1. SiO$_{2}$ with an amorphous structure, one HF molecule: r²SCAN on r²SCAN+rVV10 geometries (remark: not checked against measurements; a learned potential made the glass) insertion energy at the most favorable site (from the gas phase, negative when bound, median across 5 cells) -0.36 eV
2. an isolated pair of neutral P and Cd atoms, lowest electronic state found, classical scattering by the repulsive part of the potential, by centre-of-mass energy: scalar-relativistic Hartree-Fock (remark: not checked against measurements) σ$_{m}$ at 100 eV 3.87 Å², σ$_{m}$ at 300 eV 2.36 Å², σ$_{m}$ at 1000 eV 1.24 Å², σ$_{m}$ at 3000 eV 0.593 Å²
3. amorphous phase of In-Ga-Zn-O with 2:2:1 cation stoichiometry, O atom (bonded to 3 In; 2.58 Å from the defect) at interstitial H (charge -1; as H on metal; nearest metals Zn at 1.9 Å, In at 1.9 Å, In at 2.1 Å, In at 3.2 Å and In at 3.3 Å): HSE06 on r²SCAN geometries (remark: such values missed their lab check; a learned potential made the glass; usually not the lowest form at this charge) ¹⁷O C_Q 2.94 MHz
4. bare MgO(100), surface Mg atom (bonded to 5 O; 2.2 Å below the adsorbate-free surface's top heavy atom) beside intact adsorbed ZrCp(NMe2)3, coverage 0.71 per nm²: r²SCAN+rVV10 (remark: a bond of the surface opens) shortest Mg-O bond distance 2.05 angstrom, maximum Mg–O bond length 2.08 angstrom
5. glassy InGaZnO$_{4}$, O atom (of a hydroxyl; neighbours Ga at 1.90 Å (which has 4 O), In at 2.29 Å (5 O); H at 0.985 Å; 0.98 Å from the defect) at interstitial H (charge +1; as a hydroxyl; nearest metals Ga at 2.4 Å, Zn at 2.5 Å, In at 2.7 Å, Ga at 2.8 Å and In at 3.1 Å), convolved with a 1 eV broadening function, energies calibrated on the observed peak of ZnO: LAK with a full core hole on r²SCAN geometries (remark: not checked against measurements; a learned potential made the glass) maximum cross-section σ$_{max}$ of the 1st of 2 O K-edge absorption peaks 0.73 Mb, O K-edge XANES peak height (absolute cross section, 2nd of 2 peaks) 1.44 Mb
6. c-Si, Se–O defect pair (Se$_\text{Si}$–O$_\text{i}$), μ$_{tot}$(q = +1) = 1 μB, μ$_{tot}$(q = 0) = 0 μB: HSE06 generalised configuration coordinate offset ΔQ between the +1 and 0 charge states 0.48 amu^½ Å, largest atom displacement on changing charge state, +1/0 0.03 angstrom
7. neutral He atom interacting with a neutral Al atom in vacuum, head-on impact, CM-frame energies, lowest electronic state obtained: scalar-relativistic MP2 (remark: not checked against measurements) closest-approach distance at 1000 eV 0.1589 angstrom, closest-approach distance at 3000 eV 0.0784 angstrom
8. B2 ScPt [Pm-3m], r2SCAN structure: r2SCAN (remark: the lattice has imaginary phonons at 295 K in one or more functionals) average Fermi velocity 8.51 ×10⁵ m/s
9. SiMe3(OEt) adsorbed on 4H-SiC(0001), with one OH on each top Si atom, molecular adsorbate, areal density 1.02 nm⁻²: HSE06-D3//r²SCAN+rVV10 (remark: not checked against measurements; an idealized termination) E$_{ads}$ (negative for stable adsorption) -0.60 eV
10. Sc,Ta:Hf$_{0.5}$Zr$_{0.5}$O$_{2}$, orthorhombic Pbcn, 12.5% Sc + 12.5% Ta on cation sites, fully relaxed, single Hf$_{12}$Zr$_{12}$Sc$_{4}$Ta$_{4}$O$_{64}$ SQS: r²SCAN+rVV10 (remark: not checked against measurements) pseudocubic lattice parameter, shortest axis 4.902 angstrom, intermediate edge length of the pseudocubic cell 5.193 angstrom, largest pseudocubic lattice parameter 5.698 angstrom
11. zinc blende GaN with Ca on 8.33% of the cation sites and Ti on 8.33% of the cation sites, stress-free, one quasi-random Ga40Ca4Ti4N48 cell: r²SCAN+rVV10 (remark: not checked against measurements) energy above the wurtzite phase 14.7 meV per formula unit
12. Ir(111) surface with a 1/4 ML (2×2) oxygen overlayer in fcc hollow sites, Ge atom (in ClGe; bonded to Cl, and to 3 Ir of the surface) of reacted GeCl4 (split into ClGe (on Ir) and 3 × Cl (on Ir)), surface concentration Γ = 0.98 nm⁻²: RPBE ΔSCF on r²SCAN+rVV10 geometries (remark: not checked against measurements; a 3p hole stands in for the 3d one; other products may be lower) Ge 3d5/2 CLS relative to Ge coordinated to 4 Cl in an isolated GeCl$_{4}$ molecule, with the pre-adsorption surface work function added -4.11 eV
13. bare W(110) surface, bis(ethylbenzene)molybdenum adsorbed on a full inhibitor layer of acetic acid (bound by AcOH → C2H3O2* + ½ H2; 7.4 per nm²), lateral cell area: 1.48 nm²: optB88-vdW//r²SCAN+rVV10 (remark: not checked against measurements) energy change on adsorption of the intact molecule (negative if bound) -0.93 eV
14. gas-phase dissociative electron attachment e⁻ + InMe3(PH3) → InMe3⁻ + PH3: PBE0-D3(BJ)//ωB97X-D3(BJ) (remark: not checked against measurements) thermodynamic threshold (T = 0 K) 0.09 eV
15. clean TiN (100) facet, reaction MoCl5 → MoCl4* + Cl* at a full inhibitor layer of hexanethiol (bound by HexSH → C6H13S* + ½ H2; 5.6 per nm²), 1.78 nm² periodic slab, gas held at 10 Pa: transition-state theory on optB88-vdW//r²SCAN+rVV10 (remark: not checked against measurements; from a constrained structure, not a true saddle; other bonds change too; the adsorbed precursor is ionized, so this holds only at about one per cell; the inhibitors move aside, over an unknown barrier; the product can fall back, so it assumes a further step that takes 1 s; the top may be a constrained point on the way into the layer; with estimated vibrations) base-10 logarithm of the per-site net rate in s⁻¹ at 250 °C, assuming no competing reactions -24.4, base-10 logarithm of the per-site net rate in s⁻¹ at 400 °C, assuming no competing reactions -19.2, base-10 logarithm of the per-site net rate in s⁻¹ at 550 °C, assuming no competing reactions -17.2
16. gaseous FeCp(CO)2⁻, singlet, anion of: dicarbonyl(cyclopentadienyl)iron: B2GP-PLYP-D3(BJ)//ωB97X-D3(BJ) (remark: the triplet is spin-contaminated, so the true gap may differ much) relative electronic energy of the triplet (singlet = 0) 2.99 eV